First-principles data

MoW2Ta in Immm, at 16 GPa
functional: PET-OMAD-S (machine-learned potential)
volume: 15.1 Å³ per atom

MnZr3O in Pm-3m
functional: SCAN+rVV10
magnetic moment: 0.55 μB per atom

V2W4CN5 in P3m1
functional: PBEsol
density of states within about 0.4 eV of the Fermi level: 0.492 states/eV per atom
shear modulus (Hill average): 184.2 GPa
Young's modulus (Hill average): 475.1 GPa
elastic constant C11: 684.6 GPa
elastic constant C12: 249.2 GPa
elastic constant C13: 206.5 GPa

IrMo2Ti in F-43m
functional: LDA
volume: 14.7 Å³ per atom

Sc2C3N6 in R-3c
functional: PBEsol
volume: 13.4 Å³ per atom

titanium(III) sulfide in C2/m
functional: r2SCAN
remark: without LO-TO splitting
highest zone-center phonon: 396 cm⁻¹

wakefieldite (yttrium orthovanadate), +1.5% uniaxial strain along [001]
functional: HSE06+BSE
binding energy of the lowest direct exciton: 1.075 eV
energy of the lowest bright exciton: 3.846 eV
refractive index at 589 nm with excitons: 2.123
expt.: unstrained YVO4 (zircon type, I41/amd): refractive index = 1.98 (at 589 nm, synthetic)

ordered Mg0.5Cd0.5AgScTe3 in P1
functional: PBEsol
remark: doubtful
electron effective mass: 0.89 electron masses

Ru2CaBa3O9 in P-3m1
functional: PBEsol+SOC
density of states within about 0.4 eV of the Fermi level: 0.607 states/eV per atom

Al3PtZr2 in P3m1
functional: SevenNet-0 (machine-learned potential)
remark: without LO-TO splitting
highest zone-center phonon: 392 cm⁻¹

hafnium silicate in P6_3mc
functional: r2SCAN
calculated smallest direct gap: 5.360 eV

lithium hexafluoroniobate in Fm-3m
functional: SevenNet-l3i5+D3(BJ) (machine-learned potential)
shear modulus (Hill average): 21.48 GPa
Young's modulus (Hill average): 52.83 GPa
elastic constant C11: 76.45 GPa
elastic constant C12: 10.65 GPa
elastic constant C44: 16.04 GPa
Poisson's ratio (Hill average): 0.230

LaRuCoB2 in I-4m2
functional: SevenNet-l3i5 (machine-learned potential)
volume: 14.5 Å³ per atom

ordered Hg0.5Zn0.5Se in Cm, at 4 GPa
functional: evGW@r2SCAN
calculated band gap: 1.10 eV

CuIrWNb in Pmm2
functional: r2SCAN+SOC
volume: 14.8 Å³ per atom

LuKSe2 in P-3m1
functional: optB88-vdW
calculated band gap: 1.99 eV

α-PbO2-type GeO2 in Pbcn, +1.8% shear strain between [001] and [010]
functional: HSE06
lowest optical phonon at the zone centre (negative if imaginary): 196.3 cm⁻¹

Sn3Fe2Mn in Cmmm
functional: r2SCAN
volume: 18.8 Å³ per atom

CdCa2Sr in P4mm
functional: LDA
volume: 34.3 Å³ per atom

AuLa2CaSr in P4/mmm, on the lattice of SrCaLa2Rh
functional: vdW-DF-cx
density of states within about 0.2 eV of the Fermi level: 1.363 states/eV per atom

vanadium dioxide(R), at 5 GPa
functional: r2SCAN+SOC
density of states within about 0.2 eV of the Fermi level: 0.438 states/eV per atom
largest spin moment on one atom: 1.107 μB
largest orbital moment on one atom, in size: 0.021 μB

strontium selenide in P6_3/mmc
functional: r2SCAN
remark: without LO-TO splitting
highest zone-center phonon: 184 cm⁻¹

ZrPtSe3Te in P3m1
functional: LDA
density of states within about 0.2 eV of the Fermi level: 0.237 states/eV per atom

SnGaIO6 in P312
functional: r2SCAN+rVV10
formation energy: -1.10 eV per atom